Computed values

We ran HSE06 on RbCuS (Pnma) and found that its calculated minimum direct energy gap is 2.95 eV and its calculated band gap with SOC is 2.95 eV.
When K₂ZrBr₄Cl₂ (C2/m) is calculated with HSE06, the calculated minimum direct energy gap is 3.87 eV and the calculated band gap with SOC is 3.83 eV.
We ran HSE06 on RbSnP (P6₃mc) and found that its calculated minimum direct energy gap is 1.30 eV, its calculated band gap with SOC is 1.29 eV and its calculated direct band gap with SOC is 1.29 eV.
When TlSrScBr₆ (P3̄1c) is calculated with HSE06, the calculated minimum direct energy gap is 3.90 eV, the calculated band gap with SOC is 3.68 eV and the calculated direct band gap with SOC is 3.77 eV.
When C15H17FN2O5 (P21) is calculated with HSE06, the calculated minimum direct energy gap is 3.69 eV and the calculated band gap with SOC is 3.69 eV.
We ran HSE06 on Na₂LiVS₄ (Pmn2₁) and found that its calculated minimum direct energy gap is 2.21 eV and its calculated band gap with SOC is 2.21 eV.
We ran HSE06 on KSrCrCl6 (P-31c) and found that its calculated minimum direct energy gap is 4.31 eV.
We ran HSE06 on CuP₁₀ (P1̄) and found that its calculated minimum direct energy gap is 1.72 eV and its calculated band gap with SOC is 1.67 eV.
We ran HSE06 on BaRuOF₄ (Pbcm) and found that its calculated minimum direct energy gap is 2.02 eV.
We ran HSE06 on FeSb₄ (C222₁) and found that its calculated minimum direct energy gap is 0.96 eV, its calculated band gap with SOC is 0.79 eV and its calculated direct band gap with SOC is 0.89 eV.
When C₁₀H₁₄Cl₃NO₅ (P2₁) is calculated with HSE06, the calculated minimum direct energy gap is 4.89 eV and the calculated band gap with SOC is 4.89 eV.
When GeNb2O6 (C2/c) is calculated with HSE06, the calculated minimum direct energy gap is 2.80 eV and the calculated band gap with SOC is 2.73 eV.